equilibrium in water between reactants [WO2(HPO4)(OH)(H2O)2]⁻ + H3PO4 and products [WO2(H2PO4)2(OH)(H2O)]⁻ + H2O, ligand, in any protonation state: phosphate / ωB97M-V/C-PCM//B3LYP-D4 with no outer waters (remark: not checked against measurements, and ωB97M-V/SMD's mean absolute error on binding constants is 9.3 log units) / common logarithm of the reaction equilibrium constant at 25 °C: 9.2
the gas-phase dissociative electron attachment e⁻ + Mn(OH)(CO)3 → Mn(CO)3 + OH⁻ / CCSD(T)//ωB97X-D3(BJ) (remark: not checked against measurements; some of this molecule's thresholds have a large triples correction; spin-contaminated) / Eth (thermochemical, 0 K): 2.98 eV
amorphous In-Zn mixed oxide with a molar In-to-Zn ratio of 5:1, In atom (bonded to 5 O; 2.98 Å from the defect) at an O vacancy holding two H (charge +2; as one H on metal and a hydroxyl; the missing O was bonded to 2 In and 1 Zn; nearest metals Zn at 1.8 Å, In at 2.2 Å, In at 2.5 Å, In at 3.4 Å and In at 3.4 Å) / HSE06 on r2SCAN geometries (remark: such values missed their lab check, which had only other elements; a learned potential made the glass) / ¹¹⁵In quadrupolar coupling constant C_Q: 219 MHz
amorphous oxide with a metal composition of In:Ga:Zn = 1:4:1, O atom (bonded to 2 Ga and 1 Zn; 3.36 Å from the defect) at interstitial H (charge -1; as H on metal; nearest metals In at 1.8 Å, In at 3.0 Å, Ga at 3.1 Å, Ga at 3.2 Å and Ga at 3.2 Å) / HSE06 on r2SCAN geometries (remark: such values missed their lab check; a learned potential made the glass; usually not the lowest form at this charge; includes a lasting rearrangement of the glass) / ¹⁷O quadrupole coupling constant (C_Q): 2.33 MHz